DFT results

## RhSi in Pnma, Ca on Si's site
optB86b-vdW on r2SCAN geometries results
remark: not checked against measurements
heat of solution of calcium (references: bulk Ca and bulk Si): 2.38 eV

## monoclinic HfO2 in P21/c, S on O's site next to interstitial Cu, charge +2, spin 1/2, on the O site with 3 Hf at a mean 2.08 Å, about C1 symmetry, nucleus: O with 3 Hf at 2.08 to 2.10 Å, 4.67 Å from the atom with the most spin
PBEsol on HSE06 geometries results
isotropic ¹⁷O HFCC: -5.63 MHz
¹⁷O dipolar hyperfine coupling T (A∥ = a_iso + 2T): -3.83 MHz
nuclear quadrupole coupling constant of ¹⁷O: -0.95 MHz
Voronoi spin population of the atom: 0.025 electrons

## a free-standing (001) film of 6 cation layers cut from monoclinic (P21/c) ZrO2, 2×1 cell, bare, doped with 2 N for O and 1 O vacancy per 54 Å² cell, dopants in the outermost cation layer
r2SCAN+rVV10 results
remark: not checked against measurements
mean cation CN of N: 4
average N bond length: 2.155 Å
average q_Bader(N): -1.70 e
minimum N–N separation: 5.24 Å
smallest separation between nitrogen and a vacant oxygen site: 2.13 Å
mean per-bond change in bond vector at large distances from the dopants: 0.05 Å

## glassy GeO₂, reaction Ge-O + CH3OH → Ge-OCH3 + H-O of one molecule with one Ge-O bond, representative scissile bond of 1.76 Å, attacked Ge center 4-fold coordinated by O, departing O 2-fold by Ge with a bond angle of 126°
rev-vdW-DF2 on r2SCAN+rVV10 geometries results
remark: not checked against measurements; a learned potential made the glass
relative energy ΔE of the reactant complex (free gas + empty glass = 0): -0.52 eV

## a free-standing (100) film of 8 cation layers cut from rock salt (Fm-3m) AlN, 2×2 cell, with 2 H2O taken up on each face per 32 Å² cell
r2SCAN+rVV10 results
remark: not checked against measurements; it may have no barrier to the lower form; only metastable
mean bond length of surface nitrogen with 4 cation neighbours: 1.93 Å
mean QTAIM charge of surface N with 4 nearest-neighbour cations: -2.36 e
mean metal–ligand bond length of surface NH₂ species attached to 2 metal centres: 1.90 Å
average Bader charge on surface NH₂ groups coordinated to 2 metal atoms: -0.85 e
mean bond length of surface oxygen with 4 cation neighbours: 1.94 Å
mean QTAIM charge of surface O with 4 nearest-neighbour cations: -1.72 e

## amorphous HfO₂ film on amorphous Al₂O₃, O atom (bonded to 1 Al at 1.70 Å and 1 Hf at 1.90 Å with an angle of 148°; 5.2 Å from the defect's centre; 0.6 Å into the amorphous Al2O3 from the interface) at interstitial H (charge -1; 0.1 Å into the amorphous HfO2 from the interface) in a stack
PBEsol ΔSCF on HSE06 geometries results
remark: atoms' shifts narrowly missed their lab check; one small model of the interface; includes a wider rearrangement of the stack
O 1s XPS peak shift toward higher binding energy from the average position inside the amorphous Al₂O₃ before the defect is introduced: -0.74 eV
initial-state contribution to the O 1s core-level shift relative to the mean line position inside defect-free amorphous Al₂O₃: -0.34 eV
O 1s final-state shift, referenced to the mean peak position in the interior of the pristine amorphous Al₂O₃: -0.40 eV

## Ru(CH₂CHCHCH₂)(CO)₃* on O-precovered Ru(0001), 10.1 O nm⁻², surface cell area 1.59 nm²
RPBE//rev-vdW-DF2 results
remark: the same calculation in rev-vdW-DF2 missed its lab check on clean surfaces; a ligand is bound by another atom than usual
binding energy to the surface (negative if bound): 1.38 eV
ΔE_ads relative to the clean surface (positive = weaker adsorption): 2.99 eV

## titanium disilicide (TiSi₂) in Cmcm, orthorhombic, S at an interstitial site (Sᵢ), lowest-energy site, S coordinated by 3 Si and 2 Ti
r2SCAN meta-GGA results
remark: rough, from a coarse k-mesh
relaxation volume: 25.1 Å³

## nickel substituting for silicon at the Σ5 (310)[001] symmetric tilt grain boundary in fluorite CoSi₂, solute coverage of one atom per 0.89 nm²
RPBE results
remark: not checked against measurements; the host has moments that may be an artifact; the fracture surfaces are metastable
change in Griffith work of interfacial separation per solute atom (Rice-Wang, negative if embrittling), solute kept at the site where cleavage finds it: -0.07 eV

## surface decomposition of PH₃* to PH₂* + H* on the Al termination of Ni₂Al₃(10-11)
rev-vdW-DF2 results
remark: not checked against measurements
reaction energy with each species adsorbed separately: -1.14 eV

## gas-phase ligand exchange between Pt(CH₂CHCH₂)₂ and SiCl(CH₃)₃ to form Pt(CH₂CHCH₂)Cl and Si(CH₂CHCH₂)(CH₃)₃
ωB97X-D3(BJ) results
length of the reacting Pt–C bond in the first reactant: 2.11 Å
Mayer bond order (MBO) of the reactive Pt–C bond in the first reactant: 1.77
Hirshfeld partial charge on the Pt atom of the first reactant: 0.27 e
length of the reacting Si–Cl bond in the second reactant: 2.08 Å
Mayer bond index for the Si-Cl bond that reacts in the second reactant: 1.09
Hirshfeld charge at the Si center of the second reactant: 0.39 e

## B3-type AlN with cation-site occupancies of 16.7% B and 16.7% Lu, zero pressure, one Al₃₂B₈Lu₈N₄₈ SQS
HSE06 on r2SCAN+rVV10 geometries results
remark: this method missed its lab check
theoretical band gap E_g (counting any defect levels): 3.0 eV

## Si(100) (2×1) surface with two H per dimer, one on each dimer atom, reaction Si-H* + Mn(EtCp)2 → Si-Mn(EtCp)* + EtCpH (ligand exchange on a hydrogen-ended surface), 1.18 nm² surface cell
HSE06-D3(BJ)//r2SCAN+rVV10 with a ωB97M-V cluster correction results
remark: not checked against measurements; a higher saddle may lie on the way; a spin crossing wasn't calculated; its electronic state is in doubt; the path was followed in a higher electronic state; the saddle covers only a later part of the step
ΔE‡ (from the adsorbed state): 1.85 eV
ΔE‡_overall, largest rise from any state to a subsequent one, desorption step included: 1.85 eV

## substitutional carbon (C_Hf) near the interface in an amorphous HfO₂-on-SiO₂ stack, both layers amorphous, at a depth of 0.1 Å in amorphous SiO₂ from interface 2, 7-fold coordinated by O
TASK results
remark: one site in one model; includes a wider rearrangement of the stack; not converged with the cell's size; the same calculation in HSE06 missed its lab check
ε(0/-2) − E_VBM, a-HfO₂: 3.31 eV
ε(-2/-4) − E_VBM, a-HfO₂: 4.40 eV

## α-cristobalite SiO2(101) with 4.9 single silanols per nm², band of the Si-O stretch of OH bonded to Si (mixed with the bend of OH bonded to Si; motion of the slab's own bonds; the lower in wavenumber of 2 such; 2 modes per cell) at the reacting site before the step O-MoOCl3* + H2O → O-MoOCl2(OH)* + HCl (earlier: MoOCl4 binds at O-H and loses Cl as HCl), 1.6 nm² cell
r2SCAN+rVV10 results
remark: such values missed their lab check in r2SCAN+rVV10; less sure, as it couples to atoms that were held
lowest harmonic normal-mode frequency within the band: 881 cm⁻¹
harmonic frequency ω of the band's highest-frequency mode: 900 cm⁻¹
band position in the harmonic approximation with the electric vector perpendicular to the surface: 893 cm⁻¹
ω_harm (E ∥ surface): 888 cm⁻¹

## cyclo[C(O)CCH₂CHCCCH₂CH₂] surface species on iridium (100)
rev-vdW-DF2 results
smallest bond length between O of the adsorbate and Ir of the surface: 2.15 Å
smallest bond length between C of the adsorbate and Ir of the surface: 2.04 Å
internal O-C bond length of the adsorbate: 1.38 Å
r_max(C–C), adsorbate-internal bonds: 1.55 Å